Computed values

MS0 predicts that Ag3AuSn2 in P-3m1 has a density of electronic states g(E) within roughly 0.2 eV on either side of the Fermi level of 0.332 states/eV per atom.
BLYP gives Nb2Mn3Si in R-3m a density of electronic states g(E) within roughly 0.2 eV on either side of the Fermi level of 0.991 states/eV per atom, a near-E_F spin polarization of 54.05 % and a largest atomic spin magnetic moment of 1.206 μB.
PBEsol gives NbZr2C in Cmcm (+3% biaxial strain in the (010) plane) a density of electronic states g(E) within roughly 0.2 eV on either side of the Fermi level of 0.978 states/eV per atom, a strain energy of 25.83 meV/atom and a mean in-plane stress σ_∥ (positive = tensile) of 7.840 GPa.
HISS gives Ni3Al2Bi in P-6m2 a density of electronic states g(E) within roughly 0.2 eV on either side of the Fermi level of 0.224 states/eV per atom.
rSCAN gives TiV2N in P4/nmm a density of electronic states g(E) within roughly 0.2 eV on either side of the Fermi level of 0.748 states/eV per atom.
PBEsol gives Ta3TiRh4 in I4/mmm a density of electronic states g(E) within roughly 0.2 eV on either side of the Fermi level of 0.862 states/eV per atom, a Hill-averaged shear modulus G_H of 83.37 GPa, a VRH-averaged elastic modulus E of 224.9 GPa, a c11 of 375.1 GPa, a c12 of 153.9 GPa and a c13 of 196.5 GPa.
PBEsol+SOC predicts that RuB in P63/mmc has a density of electronic states g(E) within roughly 0.2 eV on either side of the Fermi level of 0.773 states/eV per atom and an average Fermi velocity of 3.797 10⁵ m/s.
LDA predicts that Hf2C in P-3m1 has a density of electronic states g(E) within roughly 0.2 eV on either side of the Fermi level of 0.691 states/eV per atom and an average Fermi velocity of 3.265 10⁵ m/s.
r²SCAN+rVV10 gives Hf3Te5Se in R3 (at the lattice parameters of Ti3Te5Se) a density of electronic states g(E) within roughly 0.2 eV on either side of the Fermi level of 0.265 states/eV per atom.
PBEsol gives CaIr2O6 in P-31m a density of electronic states g(E) within roughly 0.2 eV on either side of the Fermi level of 0.737 states/eV per atom, a near-E_F spin polarization of 58.22 %, a Hill-averaged shear modulus G_H of 41.38 GPa, a VRH-averaged elastic modulus E of 109.5 GPa, a c11 of 221.9 GPa and a c12 of 134.2 GPa.
PBEsol predicts that MgLuPt2Al2 in P-3m1 (at the lattice parameters of MgLaPt2Al2) has a density of electronic states g(E) within roughly 0.2 eV on either side of the Fermi level of 0.489 states/eV per atom, an orientationally averaged unscreened plasma frequency of 5.675 eV, a Drude plasma frequency for light polarized in the basal plane of 5.939 eV, a c-axis Drude plasma frequency of 5.105 eV, an orientationally averaged ρλ figure of merit of 11.34 10⁻¹⁶ Ω m² and a ρλ perpendicular to the c-axis of 10.77 10⁻¹⁶ Ω m².
r²SCAN predicts that Fe7Pt in Im-3m has a density of electronic states g(E) within roughly 0.2 eV on either side of the Fermi level of 0.422 states/eV per atom, a near-E_F spin polarization of -38.74 % and a largest atomic spin magnetic moment of 2.929 μB.
r²SCAN gives LaNiCuSi in P6_3mc a density of electronic states g(E) within roughly 0.2 eV on either side of the Fermi level of 0.646 states/eV per atom.
MS-PBEl predicts that HfNb2Mn3 in P4/mmm has a density of electronic states g(E) within roughly 0.2 eV on either side of the Fermi level of 0.545 states/eV per atom and a largest atomic spin magnetic moment of 0.000 μB.
r²SCAN+D3(BJ)-ATM predicts that ZrVSb in I4/mmm has a density of electronic states g(E) within roughly 0.2 eV on either side of the Fermi level of 0.567 states/eV per atom.
HSEsol gives MgZrZn2 in Amm2 a density of electronic states g(E) within roughly 0.2 eV on either side of the Fermi level of 0.389 states/eV per atom and an average Fermi velocity of 4.835 10⁵ m/s.
LDA predicts that Ru2NiAl3 in P-3m1 (+3% biaxial strain in the (0001) plane) has a density of electronic states g(E) within roughly 0.2 eV on either side of the Fermi level of 0.247 states/eV per atom.
r²SCAN+SOC gives ScPt2Zn in I4/mmm ([100] axis strained by -2.25%, remaining dimensions unchanged) a density of electronic states g(E) within roughly 0.2 eV on either side of the Fermi level of 0.293 states/eV per atom, an average Fermi velocity of 7.212 10⁵ m/s, a strain energy of 6.204 meV/atom and a uniaxial tensile stress (negative in compression) of -5.675 GPa.
vdW-DF3-opt1 gives V2Pb in I4/mmm (on the lattice of Ta2Pb) a density of electronic states g(E) within roughly 0.2 eV on either side of the Fermi level of 0.870 states/eV per atom and an average Fermi velocity of 2.776 10⁵ m/s.
OFR2 gives Hf2TaW2N5 in P3m1 a density of electronic states g(E) within roughly 0.2 eV on either side of the Fermi level of 0.300 states/eV per atom.
r²SCAN predicts that Nb2TiSiC4 in P3m1 (+0.8% uniaxial deformation along [11-20]) has a density of electronic states g(E) within roughly 0.2 eV on either side of the Fermi level of 0.428 states/eV per atom, a strain energy of 0.413 meV/atom and a uniaxial tensile stress (negative in compression) of 1.368 GPa.
LDA predicts that AgCuZnGeTe4 in I-4 ((001) in-plane biaxial strain of -1.5%) has a density of electronic states g(E) within roughly 0.2 eV on either side of the Fermi level of 0.120 states/eV per atom.
HSE06 predicts that W3Hg in Pm-3n has a density of electronic states g(E) within roughly 0.2 eV on either side of the Fermi level of 0.210 states/eV per atom.
rVV10 predicts that MoSSe in P21/m (on the lattice of SnSSe) has a density of electronic states g(E) within roughly 0.2 eV on either side of the Fermi level of 0.448 states/eV per atom, a near-E_F spin polarization of 4.93 % and a largest atomic spin magnetic moment of 1.618 μB.